DFT results

Formula, Symmetry, System, Method, Result
La3Y5Al8O24, Pm, -, HSE, calculated band gap including spin-orbit coupling 6.48 eV
W2AlSi3, P4mm, -, r²SCAN, G-modulus 158 GPa; elastic modulus (E) 381 GPa
Mo7Si15BAsO48, P1, -, r²SCAN+U, formation energy -2.6 eV/atom
TlGa26SbAs26, F-43m, -, GGA-PBEsol, magnetic moment per atom 0.0 μB per atom
apatite-type Ca5V3O12(OH), P63, spin-unpolarized, r²SCAN+U, volume per atom 13 Å3/atom
La5ThAlGe5, P21/m, (0 0 1) slab, RPBE, N adsorption energy (RPBE) -1.34 eV
PtSbAs, Pbca, -, r²SCAN+rVV10, formation energy -0.5 eV/atom
NdOCl, P4/nmm, -, r²SCAN+rVV10, G-modulus 43 GPa; elastic modulus (E) 111 GPa